Calculated properties

Ag [Fm-3m], Sb migration by the vacancy mechanism, on Ag's site, paired with a vacancy of Ag | optB86b-vdW on r2SCAN geometries (remark: the same calculation in r2SCAN missed its lab check on differences between solutes) | activation energy of diffusion with equilibrium vacancies 1.45 eV | activation energy of diffusion at a fixed vacancy concentration 0.50 eV
amorphous In-Zn oxide (In:Zn = 1:1), O atom (bonded to 3 In and 1 Zn; 3.59 Å from the defect) at an O vacancy holding one H (charge -1; as H on metal; the missing O was bonded to 1 In and 2 Zn; nearest metals Zn at 1.7 Å, Zn at 1.9 Å, In at 2.1 Å, Zn at 3.3 Å and Zn at 3.5 Å) | HSE06 on r2SCAN geometries (remark: such values missed their lab check; a learned potential made the glass; it may ionize in a larger cell; metals trap two of the electrons, and in HSE06 such forms are almost never as stable as charge +1) | quadrupole coupling C_Q of ¹⁷O -3.52 MHz
gas-phase reaction InMe2(SiCl3) → InMe2 + SiCl3 | a collision-limit estimate on ωB97M(2)//PBE0-D3(BJ) (remark: not checked against measurements) | log10 of an upper bound on the high-pressure rate constant in s⁻¹ (200 °C) -11.7 | log10 of an upper bound on the high-pressure rate constant in s⁻¹ (300 °C) -6.3 | log10 of an upper bound on the high-pressure rate constant in s⁻¹ (400 °C) -2.5
an O vacancy with added H near the interface of amorphous La2O3 on amorphous SiO2, 0.3 Å into the amorphous SiO2 from interface 1 | HSE (remark: one site in one model; not checked against measurements) | passivation reaction energy (negative if exothermic) exchanging atoms with H2 molecules (Fermi level at mid-gap of amorphous La2O3) -1.36 eV
deposition of Ti5Si3(s) from 5 TiI4(g), 23 SiCl4(g) and 16 H2(g) with release of 20 SiCl3I(g) and 32 HCl(g) | r2SCAN+rVV10//rev-vdW-DF2 (remark: this method missed its lab check, putting depositions too far uphill) | electronic reaction energy 30.26 eV | reaction free energy with each gas at 1 bar (200 °C) 23.06 eV | reaction free energy with each gas at 1 bar (300 °C) 21.55 eV | reaction free energy with each gas at 1 bar (400 °C) 20.05 eV
6-layer stack of WSe2 in AbA CaC AbA CaC AbA BcB stacking, stacking listed bottom to top, anions in uppercase | r2SCAN+rVV10 (remark: not checked against measurements) | mean electrostatic potential at layer 5's atoms minus layer 4's (from the bottom) -48.6 mV | electron transfer upward from layer 4 to layer 5 1.49 ×10¹² cm⁻² | mean electrostatic potential at layer 6's atoms minus layer 5's (from the bottom) -54.9 mV | electron transfer upward from layer 5 to layer 6 1.50 ×10¹² cm⁻²
the second intermediate in the aqueous cleavage of the Si-N bond of SiF3-N(SiH3)2 (a cluster model of silicon nitride) by H3PO4, no further explicit waters, etchant at 1 mol/L, associative path; at this point: adduct | B3LYP-D4/C-PCM | Si-N distance (bond to the leaving group) 1.959 Å | Si-O distance (new bond) 1.669 Å | angle between the new bond and the bond to the leaving group 86 degrees
a-HfO2 (6.7 F/nm²), Cl atom (bonded to Cl) of intact adsorbed Cl2, surface coverage 0.84 nm⁻² | r2SCAN ΔSCF on r2SCAN+rVV10 geometries (remark: not checked against measurements; one small patch, and a learned potential made the glass; the surface is metastable, as it has a lower form; less sure, as electrons probably drifted into a level that the hole pulls down) | core-level Cl 2p3/2 binding-energy shift (relative to Cl bonded to Cl in gaseous Cl2) -1.44 eV | final-state (screening) part of the Cl 2p3/2 shift (relative to Cl bonded to Cl in gaseous Cl2) -2.51 eV
exchange reaction SiH3I(g) + BH3(g) → SiH4(g) + BH2I(g) | CCSD(T)//ωB97X-D3(BJ) (remark: not checked against measurements) | reaction enthalpy at 298 K -1.4 kJ/mol
GaP (F-43m) with Sc on 3.12% of the Ga sites (7.7×10²⁰ cm⁻³), periodic array of neutral dopants, at the undoped r2SCAN lattice, no spin-orbit coupling | HSE06 on r2SCAN geometries (remark: not checked against measurements) | number of free carriers per dopant in the host's bands 0.00 | calculated band gap of the undoped host 2.262 eV | calculated gap between the doped cell's filled and empty bands (at the sampled k-points) 2.236 eV
inward diffusive transport of N at the mixed Si–Ti termination of TiSi(210), axes b < c < a, 1.0 N atoms/nm², from its most stable site on the surface to that up to 2.15 Å deep | r2SCAN+rVV10 + harmonic transition-state theory on rescaled rev-vdW-DF2 geometries and vibrations (remark: not checked against measurements; a lower route may have been missed) | log10 of the rate constant in s⁻¹ (200 °C) -1.6 | log10 of the rate constant in s⁻¹ (300 °C) 1.0 | log10 of the rate constant in s⁻¹ (400 °C) 2.8
rock-salt magnesia, complex of substitutional Be on the Mg site and a missing Mg atom, in the energetically most favorable arrangement on its migration route | HSE (remark: a rival form or path lies close; not checked against measurements) | relaxation volume (charge -2, Fermi level at the valence band top) 2.2 Å³ | relaxation volume (charge -2, Fermi level at the conduction band bottom) -18.4 Å³